Calculated properties

Mg<sub>3</sub>In<sub>2</sub>S<sub>6</sub> (magnesium indium sulfide) (R3, #146) by r2SCAN+rVV10 => zz component of the Mg electric-field-gradient tensor in its principal axis system -1.22 ×10²¹ V/m², EFG asymmetry parameter η at the Mg site 0.13, magnitude of e²qQ/h at the Mg site 5.87 MHz, highest pure quadrupole resonance frequency of magnesium 1.76 MHz
K<sub>2</sub>NiVSe<sub>4</sub> (potassium nickel vanadium selenide) (Fddd, #70) by r2SCAN+rVV10 => shortest V–Se distance 2.30 Å, shortest Ni–Se distance 2.34 Å, shortest K–Se distance 3.38 Å
TiTa<sub>3</sub>N<sub>4</sub> (titanium tantalum nitride) (Pm-3m, #221) by r²SCAN (remark: metallic, and in good metals electrons carry most of the heat) => bulk-to-shear modulus ratio 2.36, compressional wave velocity 6.42 km s⁻¹, speed of sound (transverse waves) 3.34 km s⁻¹, Debye sound velocity v<sub>D</sub> 3.74 km s⁻¹, Debye temperature (Θ<sub>D</sub>) 510 K, lower limit of lattice thermal conductivity 1.5 W m-1 K-1
Na<sub>3</sub>LiCuTeO<sub>6</sub> (C2, #5) by r²SCAN => magnetization 0.089 T
Ca2Pd3InGa4 (P-4m2) by r²SCAN => atomic volume 20 Å3/atom
RbUBS<sub>4</sub> (P2<sub>1</sub>/m, #11) by r²SCAN => formation enthalpy -1.4 eV per atom
intermetallic Fe<sub>2</sub>PdPt<sub>6</sub> (C2/m, #12) by r²SCAN => formation enthalpy -0.2 eV per atom
Cr<sub>2</sub>ZrO<sub>8</sub> (chromium zirconium oxide) (Pmn2<sub>1</sub>, #31) by r2SCAN with spin–orbit coupling => valence-band spin splitting Δ<sub>v</sub> 0.00 meV, magnitude of the conduction-band spin splitting 13 meV
CaSc<sub>2</sub>Te<sub>4</sub> (calcium scandium telluride) (P2/m, #10) by HSE06 => calculated energy gap 0.8 eV
intermetallic Ba<sub>5</sub>Mg<sub>4</sub>Au<sub>4</sub> (I4/m, #87) by r²SCAN => atomic volume 31 Å3/atom
La6NiRhIn2 (No. 2) by r²SCAN => Fermi-level DOS projected onto La 5d orbitals (per eV per La atom) 0.80, Fermi-level DOS projected onto La 4f orbitals (per eV per La atom) 0.10, Fermi-level DOS projected onto Ni 3d orbitals (per eV per Ni atom) 0.12, Fermi-level DOS projected onto Rh 4d orbitals (per eV per Rh atom) 0.15, Fermi-level DOS projected onto In 5s orbitals (per eV per In atom) 0.012, Fermi-level DOS projected onto In 5p orbitals (per eV per In atom) 0.59
KAgSn<sub>2</sub>Cl<sub>6</sub> (potassium silver tin chloride) (P1, #1) by r2SCAN+rVV10 => per-atom electron population of the occupied K(3p) states 6.0, normalized first moment of the occupied K 3p projected density of states about the VBM -12.74 eV, per-atom electron population of the occupied Ag(4d) states 9.9, normalized first moment of the occupied Ag 4d projected density of states about the VBM -1.91 eV, per-atom electron population of the occupied Sn(5s) states 1.9, normalized first moment of the occupied Sn 5s projected density of states about the VBM -4.60 eV